DFT results

compound & space group & system & theory & strain energy per atom [meV/atom] & mean in-plane stress (negative in compression) [GPa] \\
\hline
MgSnN2 & P3m1 & -0.8% biaxial strain in the (11-20) plane & MACE-MPA-0 (machine-learned potential) & 1.095 & -1.508 \\
Bi1 I1 O2 Sr1 & Cmcm & -0.5% biaxial strain in the (010) plane & PBE & 0.401 & -0.538 \\
Cd6 Se1 Te5 & P31m & +1.6% biaxial strain in the (0001) plane & bond-order (force field) & 3.869 & 1.165 \\
Al6 As6 Ga1 Sb1 & R3m & -1.5% biaxial strain in the (0001) plane & GFN1-xTB (tight binding) & 4.085 & -1.982 \\